## B4 zinc oxide, P atom occupying a Zn lattice site (P$_{Zn}$), energetically preferred configuration in each charge state
r²SCAN results
remark: not checked against measurements
minimum principal component of the elastic dipole tensor, charge state +3, Fermi level at the valence band maximum (positive for expansion): 9.1 eV
intermediate principal component of the defect elastic dipole in charge state +3, Fermi energy at the valence-band maximum, positive for a defect that expands the host: 12.0 eV
elastic dipole tensor, max. principal value (q = +3, E$_F$ at VBM, > 0 for expansion): 12.0 eV

## amorphous In-Ga oxide (In:Ga = 1:5), Ga atom (bonded to 4 O; 3.77 Å from the defect) at an O vacancy (charge +2; the missing O was bonded to 3 Ga; nearest metals Ga at 2.0 Å, Ga at 2.1 Å, Ga at 2.5 Å, In at 3.0 Å and Ga at 3.3 Å)
HSE06 on r²SCAN geometries results
remark: such values missed their lab check; a learned potential made the glass
gallium-71 quadrupolar coupling C_Q: -22.6 MHz

## SiO_ads → O_ads + Si_ads on tetragonal-phase WSi$_2$(112), Si-terminated
r²SCAN+rVV10//rev-vdW-DF2 results
remark: the same calculation in rev-vdW-DF2 missed its lab check
transition-state energy relative to the adsorbed reactant: 0.34 eV
transition-state energy relative to the gas-phase reactant: -2.47 eV

## OH-terminated MgO(111) with a bridging OH density of 13.1 nm⁻², surface Mg atom (bonded to 6 O; 1.1 Å below the surface's top heavy atom; one of 12 alike)
r²SCAN on r²SCAN+rVV10 geometries results
ground-state q$_{Bader}$(Mg): 1.67 e
Bader charge on Mg in the core-hole state, including the charge of the hole: 2.32 e

## the aqueous cleavage of the Si-Sn bond of SiH2(OH)-SnH3 (a cluster model of SiGeSn) by water, 3 further explicit waters, in pure water, direct path with no adduct
ωB97M-V/SMD//B3LYP-D4 results
remark: this method missed its lab check
ΔG‡ at 25 °C (maximum rise in G from the reactants or any prior minimum): 56.0 kJ mol⁻¹
log10 of the Eyring rate constant per bond (s⁻¹) in pure water at 25 °C: 3.0

## 4H-silicon carbide [P6$_3$mc], Os atom occupying a Si lattice site (Os$_{Si}$), quasi-cubic Si site, spin moment 2 μB in charge state +2 and 1 μB in charge state +1
DD-r²SCAN results
remark: such barriers missed their lab check, and real ones can be far lower
classical barrier for hole capture at charge state +1 (configuration-coordinate diagram): 0.06 eV
nonradiative hole capture barrier in the Marcus approximation, charge state +1 before capture: 0.06 eV

## gas-phase dissociative electron attachment e⁻ + HfCl2(OEt) → HfCl2⁻ + OEt
B2GP-PLYP-D3(BJ)//ωB97X-D3(BJ) results
remark: not checked against measurements; a structure keeps a stray imaginary mode
minimum energy thermochemically required for the reaction at 0 K: 4.03 eV

## amorphous Al$_2$O$_3$ film surface with an areal OH density of 7.2/nm², butyltrihydroxysilane adsorbed, 1.11 nm² surface unit cell
transition-state theory on ωB97M-V//r²SCAN+rVV10 results
remark: not checked against measurements; one patch of a glass that a learned potential made; the slab has a lower form
Arrhenius activation energy for molecular desorption (250 °C): 1.93 eV
log10 of the molecular desorption rate constant in s⁻¹ at 150 °C: -1.8
log10 of the molecular desorption rate constant in s⁻¹ at 250 °C: 2.6
log10 of the molecular desorption rate constant in s⁻¹ at 350 °C: 5.6
log10 of the molecular desorption rate constant in s⁻¹ at 450 °C: 7.7

## bare C54-TiSi$_2$(001) substrate against an amorphous SiO$_2$ substrate with 4.1 × 10¹⁴ OH/cm², initial uptake of HfCl4 after the inhibitor pyridine (100 Pa; a layer with a one-molecule gap in each cell wherever it stays), 10 Pa precursor partial pressure
transition-state theory on optB88-vdW//r²SCAN+rVV10 (no better than guessing on published processes) results
remark: r2SCAN+rVV10 missed its lab check on sticking probabilities; first steps on ideal surfaces, not a film's selectivity; one patch of a glass that a learned potential made; the limits are for a further step that takes 1 s or no time; the slab has a lower form; this approach missed its lab check on selectivity; uptake on TiSi2(001) is rough
lower-bound estimate of the decadic logarithm of the uptake-rate ratio of TiSi$_2$(001) to SiO$_2$ at 150 °C: -13.5
lower-bound estimate of the decadic logarithm of the uptake-rate ratio of TiSi$_2$(001) to SiO$_2$ at 250 °C: -14.3
lower-bound estimate of the decadic logarithm of the uptake-rate ratio of TiSi$_2$(001) to SiO$_2$ at 350 °C: -14.8
upper limit of log10 of the uptake rate on TiSi$_2$(001) over that on SiO$_2$ at 150 °C: -0.9
upper limit of log10 of the uptake rate on TiSi$_2$(001) over that on SiO$_2$ at 250 °C: -1.6
upper limit of log10 of the uptake rate on TiSi$_2$(001) over that on SiO$_2$ at 350 °C: -2.0

## the gas-phase dissociation CrO(OH) → Cr(OH) + O
ωB97M-V//ωB97X-D3(BJ) results
remark: not checked against measurements; unsure, as CCSD(T) disagrees
D_0: 5.09 eV

## gaseous FeCl2(CO), name: carbonyldichloroiron
ωB97X-D3(BJ) results
Fe Hirshfeld charge: 0.38 e
Hirshfeld charge q(Cl) per atom: -0.28 e
net Hirshfeld charge on coordinated CO: 0.17 e
Hirshfeld spin population ρ$_{spin}$(Fe): 3.62
Hirshfeld spin population per Cl atom: 0.17
Hirshfeld spin population on the carbonyl ligand: 0.04

## a-In–Ga–Zn–O with cation ratio In:Ga:Zn = 1:3:6, O atom (bonded to 1 In, 2 Ga and 1 Zn; 2.46 Å from the defect) at an O vacancy holding one H (charge +1; as H on metal; the missing O was bonded to 2 In, 1 Ga and 1 Zn; nearest metals In at 1.8 Å, Zn at 2.2 Å, Ga at 2.2 Å, In at 2.5 Å and Zn at 3.4 Å)
HSE06 on r²SCAN geometries results
remark: such values missed their lab check; a learned potential made the glass; includes a lasting rearrangement of the glass; the sign means little, as η is near 1
¹⁷O quadrupolar coupling constant C_Q: 2.94 MHz

## reaction MoO2(acac)2* + O* → MoO2(CH3C(O)CC(CH3)O)(acac)* + OH* on Mo(110), acac: acetylacetonate
harmonic transition-state theory on optB88-vdW//rev-vdW-DF2 results
remark: the same calculation in rev-vdW-DF2 missed its lab check on barriers
log₁₀(k$_1$/s⁻¹), forward step, per site with θ = 1 for each adsorbed reactant, T = 200 °C: 1.2
log₁₀(k$_1$/s⁻¹), forward step, per site with θ = 1 for each adsorbed reactant, T = 300 °C: 3.2
log₁₀(k$_1$/s⁻¹), forward step, per site with θ = 1 for each adsorbed reactant, T = 400 °C: 4.7

## bare W(110), O atom (bonded to 3 W of the surface) of reacted acetic acid (split into C2H4O (on W) and O (on W)), coverage 0.88 per nm²
PBEsol ΔSCF on r²SCAN+rVV10 geometries results
remark: its lab check passed, but had no case like this; other products may be lower
binding energy E$_b$ of the oxygen 1s level with respect to the Fermi energy after calibration to one experimental line: 530.76 eV

## gaseous Sn(allyl)⁺, singlet, cation of: (allyl)tin
ωB97X-D3(BJ) results
Sn Hirshfeld charge: 0.77 e
Hirshfeld charge of the allyl group: 0.23 e

## aqueous conversion of [WO2(C2H4NO2)(OH)2]⁻ (distorted octahedral, singlet, ligand bound by 1 amine N and 1 carboxyl O) to [WO3(C2H4NO2)]⁻ (trigonal bipyramidal, singlet, ligand bound by 1 amine N and 1 carboxyl O), balanced by liquid water; ligand, in any protonation state: glycinate
LC-ωPBE-D3(BJ)/SMD//B3LYP-D4 with no outer waters results
remark: not checked against measurements
ΔG°(25 °C): 18.8 kJ mol⁻¹

## the gas-phase dissociation SiMe2(NEtMe)⁺ → SiMe(NEtMe) + CH3⁺
ωB97M-V//ωB97X-D3(BJ) results
remark: not checked against measurements
ΔE of dissociation at 0 K: 6.44 eV

## *CHC(O)CHCO + *O → *CC(O)CHCO + *OH on Ru(10-11)
rev-vdW-DF2 results
remark: this method missed its lab check
E$_{TS}$ − E$_{IS}$, with the reactants adsorbed separately as the initial state: 1.61 eV

## a-InGaZnO$_4$ (cooling rate 3 K/ps), O atom (neighbours In at 2.06 Å (which has 6 O), In at 2.07 Å (5 O), In at 2.09 Å (5 O)), defect-free, melt-quenched sample 2, broadened by 1 eV, energy scale aligned to the experimental peak of ZnO
LAK with a full core hole on r²SCAN geometries results
remark: such values missed their lab check; a learned potential made the glass
oxygen K-edge XAS onset (0.25 Mb cross-section threshold): 531.44 eV
intensity-weighted mean energy of the O K-edge absorption (528–548 eV): 538.38 eV
location of the 1st of 5 maxima in the O K-edge absorption cross-section: 532.8 eV
position of the 2nd of 5 oxygen K-edge absorption peaks: 534.7 eV
energy of the 3rd of 5 peaks in the O K-edge XAS spectrum: 538.3 eV
E$_{peak}$ (O K-edge XAS, peak 4 of 5): 542.2 eV

## an isolated pair of neutral Li and Cl atoms, lowest electronic state found, the interaction energy over the bare nuclei's repulsion
scalar-relativistic r²SCAN results
remark: not checked against measurements
φ(r = 0.6 Å): 0.0795
φ(r = 0.7 Å): 0.0587
φ(r = 0.8 Å): 0.0456
φ(r = 0.9 Å): 0.0359
φ(r = 1 Å): 0.0268
φ(r = 1.1 Å): 0.0181

## beta-gallium oxide [C2/m], N atom occupying an O lattice site (N$_{O}$), 3-fold Ga-coordinated O site, mean distance 1.91 Å, total magnetic moment 1 μB for q = +2 and 0 μB for q = +1, metastable configuration for q = +1
DD-r²SCAN results
remark: such values missed their lab check
emission FWHM at 0 K for electron capture in charge state +2: 0.52 eV

## aqueous cleavage of the Hf-O bond of Hf(OH)3-OZr(OH)3 (a cluster model of doped or mixed HfO2) by H3PO4, plus 3 explicit H2O, etchant conc. 1 M, route beginning with attachment of the incoming group to the metal
PBE0-D3(BJ)/SMD//B3LYP-D4 results
remark: this method missed its lab check; rough, as its top isn't a saddle; B3LYP-D4 and ωB97M-V disagree, so the saddle may be misplaced; the metal has fewer neighbors than in many solids, so may react far more easily than its film; the metal may hold too few waters; ωB97M-V's barriers on metals are below measured ones; forms with a further bridge, which can be much lower, were left out
Gibbs free energy barrier at 25 °C (largest rise from the reactants or any preceding minimum, including off-path minima): 71.5 kJ mol⁻¹
log10 of the per-bond transition state theory rate in s⁻¹ at 25 °C in 1 M etchant: 0.3

## hexagonal gallium nitride [P6$_3$mc], hexagonal wurtzite, hydrostatic pressure held at 4 GPa, stretched along [2-1-10], other stresses kept at their hydrostatic values, stress and strain zeroed after pressurization
r²SCAN results
lateral strain normal to both the tensile axis and [0001] at 1% elongation: -0.4 %
lateral strain normal to both the tensile axis and [0001] at 2.5% elongation: -0.9 %
lateral strain normal to both the tensile axis and [0001] at 5% elongation: -1.8 %
lateral strain normal to both the tensile axis and [0001] at 7.5% elongation: -2.7 %
lateral strain normal to both the tensile axis and [0001] at 10% elongation: -3.7 %
lateral strain normal to both the tensile axis and [0001] at 12.5% elongation: -4.7 %

## amorphous In-Ga-Zn oxide (In:Ga:Zn = 4:2:3), O atom (neighbours Zn at 1.89 Å (which has 4 O), In at 2.04 Å (5 O), In at 2.05 Å (5 O)), defect-free, quenched sample 3, 1 eV broadening, energy scale calibrated to ZnO's measured peak
r²SCAN with a full core hole results
remark: such values missed their lab check; a learned potential made the glass
oxygen K-edge XAS onset (0.25 Mb cross-section threshold): 531.31 eV
intensity-weighted mean energy of the O K-edge absorption (528–548 eV): 538.40 eV
location of the 1st of 4 maxima in the O K-edge absorption cross-section: 533.3 eV
position of the 2nd of 4 oxygen K-edge absorption peaks: 535.3 eV
energy of the 3rd of 4 peaks in the O K-edge XAS spectrum: 538.3 eV
E$_{peak}$ (O K-edge XAS, peak 4 of 4): 544.2 eV

## interstitial H in amorphous In-Ga-Zn oxide (In:Ga:Zn = 1:2:1), charge -1, with H bonded to Ga at 1.60 Å, Zn at 2.09 Å, and 2.38 Å from the nearest O
r²SCAN results
remark: a learned potential made the glass; this method's wavenumbers just missed their lab check
ω$_{max}$ of H (harmonic): 1694 cm-1
Bader atomic charge of H: -0.44 e

## gaseous Si(NC4H8), name: (pyrrolidino)silicon
PBE0-D3(BJ)//ωB97X-D3(BJ) results
remark: not checked against measurements; a ground state's spin is unsure
EA_ad: 0.27 eV
vertical electron detachment energy of the anion: 0.50 eV

## 5-atom Ti cluster on the Cu(111) surface, unreacted with the surface
PBEsol results
remark: the same calculation in r2SCAN+rVV10 missed its lab check
energy of the heaped or upright form less the flat-lying form: 0.39 eV

## dissociative electron attachment to gas-phase Cu(PF$_3$) giving PF$_3$⁻ and Cu
B2GP-PLYP-D3(BJ)//ωB97X-D3(BJ) results
remark: not checked against measurements
minimum energy thermochemically required for the reaction at 0 K: 0.68 eV

## tetragonal pentamolybdenum trisilicide [I4/mcm], random distribution of molybdenum vacancies, 10% of Mo sites, equivalent to 6.2 per 100 total lattice sites
r²SCAN on PBEsol geometries results
approximate relative contribution of silicon to the PDOS at E$_F$: 3 %
approximate relative contribution of molybdenum to the PDOS at E$_F$: 97 %

## gas-phase dissociation BH3(thf) → BH3 + THF, thf: tetrahydrofuran
PBE0-D3(BJ)//ωB97X-D3(BJ) results
remark: not checked against measurements
D_0: 0.90 eV

## methylated amorphous SiO2 (a model of SiOCH), with 2.8 Si-CH3 and 1.4 OH per nm², reaction O-H* + SiH(NMe2)3 → O-Si(NMe2)3* + H2 (SiH(NMe2)3 = tris(dimethylamino)silane), 1.45 nm² cell
optB88-vdW//r²SCAN+rVV10 results
remark: not checked against measurements; one patch of a glass that a learned potential made; the slab may have a lower form
reaction energy to the adsorbed products, relative to the separated reactants: -2.07 eV
reaction energy from the separated reactants to the separated products: -1.95 eV
byproduct desorption energy, E$_{des}$: 0.12 eV

## hexagonal Ru$_7$B$_3$ [P6$_3$mc], cell and coordinates from the r²SCAN meta-GGA
LAK results
areal ballistic conductance for transport normal to the (0001) plane: 0.557 ×10¹⁵ S/m²
areal ballistic conductance for transport normal to the (10-10) plane: 0.442 ×10¹⁵ S/m²
areal ballistic conductance for transport normal to the (11-20) plane: 0.444 ×10¹⁵ S/m²
areal ballistic conductance for transport normal to the (10-11) plane: 0.541 ×10¹⁵ S/m²